First-principles data

compound  space group  theory  result
InGaAl2Sb4  I-4, #82  PBEsol  elastic tensor component C13 37.85 GPa; elastic tensor component C33 75.61 GPa; elastic tensor component C44 34.77 GPa; polycrystalline Poisson's ratio ν (Hill average) 0.271; Vickers hardness (empirical model) 4.101 GPa; polycrystalline longitudinal elastic wave velocity v_l 4.169 km s⁻¹
Fr2AsCl5  I4mm, #107  PBEsol  elastic tensor component C13 8.12 GPa; elastic tensor component C33 16.80 GPa; elastic tensor component C44 6.50 GPa; polycrystalline Poisson's ratio ν (Hill average) 0.280; polycrystalline longitudinal elastic wave velocity v_l 2.050 km s⁻¹; v_t (polycrystal) 1.133 km s⁻¹